Mo2Al (I4/mmm)
functional: PET-OMat-S (machine-learned potential)
remark: without LO-TO splitting
top optical phonon: 317 cm⁻¹